1. amorphous InGaZnO4 of low density (5.24 g/cm³), In atom (bonded to 6 O; 3.64 Å from the defect) at an O vacancy holding one H (charge -1; as H on metal; the missing O was bonded to 1 In, 2 Ga and 1 Zn; nearest metals Zn at 1.6 Å, In at 2.0 Å, Ga at 2.3 Å, In at 3.2 Å and Ga at 3.4 Å): HSE06 on r2SCAN geometries (remark: such values missed their lab check, which had only other elements; a learned potential made the glass; it may ionize in a larger cell; metals trap two of the electrons, and in HSE06 such forms are almost never as stable as charge +1) C_Q (e²qQ/h) of ¹¹⁵In 283 MHz
2. non-crystalline In–Ga–Zn oxide with [In]:[Ga]:[Zn] = 2:1:1, In atom (bonded to 5 O; 2.51 Å from the defect) at an O vacancy (charge 0; the missing O was bonded to 2 In and 2 Zn; nearest metals Zn at 1.6 Å, Zn at 1.9 Å, In at 2.1 Å, In at 2.5 Å and Ga at 3.4 Å): LAK on r2SCAN geometries (remark: such values missed their lab check, which had only other elements; a learned potential made the glass) C_Q (e²qQ/h) of ¹¹⁵In -155 MHz